Calculated properties

When Al1 H4 Li1 [I4₁/a, #88] (-1% uniaxial deformation along [001]) is calculated with PBE+D3(BJ), the CBM effective mass is 0.50 m_0.

When ordered Al₀.₈Ga₀.₂N [R3m, #160] ((0001) plane strained biaxially by -0.8%) is calculated with DFT (PBEsol), the CBM effective mass is 0.38 m_0.

We ran DFT (PBEsol) on Ge1 O7 Sc2 Si1 [Cm, #8] and found that its CBM effective mass is 2.21 m_0.

We ran SCAN on Hf2 O6 Pb1 Sr1 [P4/mmm, #123] (remark: doubtful) and found that its CBM effective mass is 0.83 m_0.

When As3 Ga4 In4 P5 [P1, #1] is calculated with DFT (PBE), the CBM effective mass is 0.03 m_0.

When AlIn2GaAs4 [P-42m] (+1.6% uniaxial strain along [001]) is calculated with rSCAN, the CBM effective mass is 0.05 m_0.

We ran DFT (PBEsol) on Al1 Ga5 P6 [Cm, #8] ((001) plane strained biaxially by +1.5%) and found that its CBM effective mass is 0.29 m_0.

We ran DFT (PBE) on ordered ZnSe₀.₅Te₀.₅ [P3m1, #156] ((101̄0) plane strained biaxially by +2%) (remark: doubtful: the gap is so narrow that the bands may be inverted) and found that its CBM effective mass is 0.07 m_0.

We ran SCAN on W3MoO12 [P4] (remark: doubtful) and found that its CBM effective mass is 0.26 m_0.

We ran PBE+D3(BJ) on ordered MoS₀.₂₅Se₁.₇₅ [P3m1, #156] and found that its CBM effective mass is 0.59 m_0.

We ran DFT (r2SCAN) on Ruddlesden-Popper Sr₂TiO₄ (P = 2 GPa) (remark: doubtful) and found that its CBM effective mass is 0.64 m_0.

We ran DFT (LDA) on O8 Sn1 Zn6 [Fm3̄m, #225] and found that its CBM effective mass is 0.22 m_0.